Calculated properties

| formula | space group | system | functional | remark | result |
|---|---|---|---|---|---|
| OH⁻(aq) with N(CH3)4⁺(aq) cleaving the Si-Si bond of Si(OH)-Si at a corner of a ten-atom silicon cluster capped with H modelling a (111) surface | - | direct mechanism with no adduct intermediate, 3 additional explicit waters, preformed etchant complex at 1 mol/L | ωB97M-V/SMD//B3LYP-D4 | this method missed its lab check; the change with temperature is unreliable; a lower path may exist | activation free energy at 80 °C (largest rise from the reactants or any earlier minimum) 69.5 kJ/mol; log10 of the per-bond transition state theory rate in s⁻¹ at 80 °C with 1 M preformed etchant complex 2.6 |
| bare α-Al2O3(0001) | - | F atom (bonded to Al of the surface) of intact adsorbed SF4, coverage 0.73 per nm² | HSE06 ΔSCF on r2SCAN+rVV10 geometries | its lab check passed, but had no case like this; partly dissociated, with a bond stretched by over 18%; at best metastable, as a reacted form is lower; less sure, as electrons probably drifted into a level that the hole pulls down | E_B(F 1s) (adsorbate-free surface E_vac = 0, calibrated to one experimental line) 690.80 eV |
| gas-phase dissociation SbMe2(NHtBu) → SbMe(NHtBu) + CH3 | - | - | ωB97M-V//ωB97X-D3(BJ) | not checked against measurements | bond dissociation energy at 0 K 2.45 eV |
| splitting of surface-bound MoOBr into surface-bound MoO and one bromine adatom on the molybdenum/silicon-terminated (110) face of tetragonal MoSi2 | - | - | rev-vdW-DF2 | - | d(Mo–Br) at the transition state for the bond being cleaved 4.18 angstrom; modulus of the imaginary harmonic frequency of the transition structure on a rigid slab 49 cm-1; net Bader charge of the adsorbate at the transition state -0.97 e; ΔE_ZPE‡ for the forward reaction -0.01 eV |
| inward migration of C at Al-terminated γ-TiAl(110) | - | indices of the four-atom cell, 1.5 C atoms/nm², from its most stable site on the surface to that up to 2.15 Å deep | RPBE on rescaled rev-vdW-DF2 geometries | not checked against measurements | overall energy barrier without zero-point correction 1.40 eV |
| beta-Ga2O3 | C2/m | complex of an Al-on-Ga substitution and an Al-on-Ga substitution, q = 0, 6-fold coordinated Ga site, host Ga–O bond lengths 1.94–2.08 Å | r2SCAN | - | O Bader charge (mean of 2 atoms, 1.3 Å from defect centre) -1.46 e; O Bader charge (mean of 2 atoms, 2.3 Å from defect centre) -1.40 e; O Bader charge (mean of 2 atoms, 2.5 Å from defect centre) -1.38 e; Ga Bader charge (mean of 2 atoms, 2.6 Å from defect centre) 1.99 e; O Bader charge (mean of 4 atoms, 3.1 Å from defect centre) -1.40 e; Ga Bader charge (mean of 2 atoms, 4.0 Å from defect centre) 1.99 e |
| amorphous phase of In-Ga-Zn-O with 10:1:1 cation stoichiometry | - | O vacancy holding one H (charge 0; as H on metal; the missing O was bonded to 2 In and 1 Ga; nearest metals Ga at 2.1 Å, In at 2.4 Å, In at 2.8 Å, In at 3.2 Å and In at 3.5 Å) | LAK on r2SCAN geometries | not checked against measurements; a learned potential made the glass; it may ionize in a larger cell; this form is never the stable one in HSE06 | square root of the second central moment of the full EPR spectrum due to In, Ga and H hyperfine interactions 668.1 mT; rms EPR linewidth ΔB_rms (whole pattern, In, Ga and H hyperfine structure, top-contributing nucleus left out) 23.6 mT; normalized participation ratio of the spin density (~180-atom cell) 0.029 |
| Si self-diffusion in bulk diamond-cubic Si | - | defect charge state 0 | HSE06 | not checked against measurements; not relaxed in its magnetic state | E_f(V_Si) 4.25 eV |
| zincite (ZnO) | - | Sr-on-Zn substitution, neutral defect, directionally averaged | r2SCAN + T-matrix and Boltzmann transport | this method missed its lab check | defect density threshold for 10% suppression of κ_ph at T = 300 K 9.2e+18 per cm³; defect density threshold for 50% suppression of κ_ph at T = 300 K 2.1e+20 per cm³ |
| C | Fd-3m | interstitial C, net spin 1 μB at charge +1 and 0 μB at charge 0 | r2SCAN | the spin is unsure; may be a broken-symmetry spin state; the carrier changes its orbital on the way; such barriers missed their lab check, and real ones can be far lower | Marcus barrier for valence-band hole capture by the 0 charge state 0.27 eV |
| Au(001)/BaTiO3(001)/SrRuO3(001) capacitor, listed top to bottom, with SrO-ended SrRuO3 and tetragonal P4mm BaTiO3, in short circuit | - | thickness 17 cation planes, TiO2 ending, SrRuO3 (cubic perovskite) and Au (fcc) strained to fit the film, abrupt monodomain, downward polarization | TASK on r2SCAN+rVV10 geometries | not checked against measurements; sensitive to the k-mesh; a band edge is near the Fermi level in r2SCAN+rVV10, so carriers may spill into the film | out-of-plane electric field E_film (negative if opposed to the polarization P) -0.1 MV/cm |
| wurtzite AlN | - | complex of a S-on-N substitution and a Zn-on-Al substitution, ground-state structure at each charge state q | HSE06 | not checked against measurements | formation energy change ΔE_form of the defect in charge state 0 for a -1.5% hydrostatic change in cell volume 298 meV; formation energy change ΔE_form of the defect in charge state 0 for a +1.5% hydrostatic change in cell volume -292 meV; strain-induced shift in formation energy under -2% in-plane biaxial strain on (001), charge state q = 0 558 meV; strain-induced shift in formation energy under +2% in-plane biaxial strain on (001), charge state q = 0 -561 meV; strain-induced shift in formation energy for the lowest-energy defect orientation, uniaxial stress along [100], -1% strain, q = 0 94 meV; strain-induced shift in formation energy for the lowest-energy defect orientation, uniaxial stress along [100], +1% strain, q = 0 -109 meV |
| W diffusion along the Σ17 (530)[001] symmetric tilt grain boundary in bcc Mo | - | - | RPBE | the same calculation in r2SCAN missed its lab check; may depend on the cell's width | E_m(W_i) along [3-50], interstitial or interstitialcy 1.60 eV |
| the gas-phase abstraction Ni(Me-amd)2 + CH3 → Ni(CH3NC(CH3)NCH2)(Me-amd) + CH4 | - | Me-amd: N,N'-dimethylacetamidinate | transition-state theory with Eckart tunneling on ωB97M-V//ωB97X-D3(BJ) | not checked against measurements | log10(k_∞/cm³ molecule⁻¹ s⁻¹) at 100 °C -17.0; log10(k_∞/cm³ molecule⁻¹ s⁻¹) at 200 °C -16.2; log10(k_∞/cm³ molecule⁻¹ s⁻¹) at 300 °C -15.6; log10(k_∞/cm³ molecule⁻¹ s⁻¹) at 400 °C -15.1 |
| interstitial H in amorphous In-Si-O with an In/Si atomic ratio of 14/1 | - | - | HSE06 | a learned potential made the glass; not checked against measurements | σ of the lowest one-hop proton barrier to another O over sites, charge +1 0.14 eV |
| 3C-SiC | F-43m | vanadium-on-C substitution, defect charge +1, 2S = 2, off-center V (vacancy-interstitial-like geometry), n_def = 1×10²⁰ cm⁻³, phonon-carrier scattering not included | PBEsol (partly with r2SCAN force constants) + T-matrix and Boltzmann transport | the same calculation in r2SCAN missed its lab check on dopants that give free carriers; the defect's scattering is probably a little low; leaves out scattering by the defect's spin or reorientation; may not be converged in the phonon mesh; sensitive to a small gap between the defect's levels | lattice thermal conductivity at 300 K with a boundary scattering length of 20 nm 24.4 W/(m·K); lattice thermal conductivity at 300 K with a boundary scattering length of 100 nm 45.3 W/(m·K); lattice thermal conductivity at 300 K with a boundary scattering length of 1000 nm 67.7 W/(m·K) |
| amorphous phase of In-Ga-Zn-O with 1:4:1 cation stoichiometry | - | O atom (neighbours Ga at 1.84 Å (which has 4 O), Ga at 1.88 Å (4 O), In at 2.15 Å (6 O)), melt-quench model no. 8, without defects | HSE06 ΔSCF on r2SCAN geometries | not checked against measurements; a learned potential made the glass | ΔBE(O 1s) relative to the O mean in the defect-free film -0.13 eV |
| Ni(111) with one atom added on the surface | - | reaction Ni* + CH3COOH(g) → Ni(CH3COO)(g) + 0.5 H2(g) at the added Ni atom (originally bonded to 3 Ni), A = 1.30 nm² per surface cell | RPBE//r2SCAN+rVV10 | not checked against measurements | ΔE_rxn per atom removed (overall reaction) 1.86 eV |
| HfZrO4 | Pc | Ag on Hf's site, polar orthorhombic phase, Hf and Zr in alternate (001) planes, charge -2, spin 1/2, about C1 symmetry, nucleus: O with 2 Zr at 2.12 to 2.19 Å, 1 Hf at 2.19 Å and 1 Ag at 2.21 Å, 2.21 Å from the atom with the most spin | r2SCAN on HSE06 geometries | the sign means little, as η is near 1 | ¹⁷O quadrupole coupling constant 1.34 MHz |
| NH-terminated TiN(111) (1 ML of NH on the sites of the next N layer) | - | Cl atom (bonded to Hf; accepting 2 H bonds from N; one of 4 alike) of intact adsorbed HfCl4, adsorbate coverage of 1.08 per nm² | r2SCAN ΔSCF on r2SCAN+rVV10 geometries | its lab check passed, but had no case like this; an idealized termination | BE(Cl 2p3/2) relative to the Fermi edge with single-line experimental calibration 198.06 eV |
| Mo1 N1 | Pnma | Ga dissolved, chemical potentials bounded by the elemental phases or spontaneous vacancy formation, competing compounds not considered | RPBE on r2SCAN geometries | not checked against measurements; the perfect host can distort, which makes this less sure; this route is in doubt | equilibrium E_a for interstitial diffusion from the ground-state site, Mo-rich 7.21 eV; equilibrium E_a for interstitial diffusion from the ground-state site, N-rich 7.65 eV |
| amorphous In-Zn mixed oxide with a molar In-to-Zn ratio of 1:5 | - | In atom (neighbours O at 2.11, 2.12 and 2.18 Å; nearest metal Zn at 2.85 Å; 1.72 Å from the defect) with the most spin in its sphere at an O vacancy with one H 2.7 Å away (charge 0; as H on metal; the missing O was bonded to 1 In and 2 Zn; the metals nearest to the vacant site are In at 1.7 Å, Zn at 2.2 Å, Zn at 2.5 Å, Zn at 2.6 Å and Zn at 3.1 Å) | LAK on r2SCAN geometries | a learned potential made the glass; this form is never the stable one in HSE06 | s-channel spin population in the atom's projector augmented-wave sphere 0.146 electrons; p component of the local spin magnetization in the PAW sphere 0.108 electrons; n_d↑ − n_d↓ in the atom's PAW sphere -0.006 electrons |
| initially bare Rh(100), after adsorbing 0.9 S per nm² | - | 1.15 nm² cell | r2SCAN+rVV10 | from a provisional projection; its electronic state is in doubt | ICOHP_avg,before of retained Rh–Rh back bonds for surface Rh that ends up bonded to 1 added S -1.33 eV; mean ICOHP of remaining rhodium–rhodium back bonds after the modification at surface Rh attached to 1 added S -1.19 eV |
| gaseous Ni(CO)2(thf) | - | name: dicarbonyl(tetrahydrofuran)nickel | binary-encounter-Bethe (BEB) theory on G0W0 levels//ωB97X-D3(BJ) | not checked against measurements | electron collisional ionisation rate coefficient in a Maxwellian plasma with kT_e = 2 eV 1.1e-15 m³/s; electron collisional ionisation rate coefficient in a Maxwellian plasma with kT_e = 3 eV 5.8e-15 m³/s; electron collisional ionisation rate coefficient in a Maxwellian plasma with kT_e = 5 eV 3.1e-14 m³/s; electron collisional ionisation rate coefficient in a Maxwellian plasma with kT_e = 10 eV 1.5e-13 m³/s |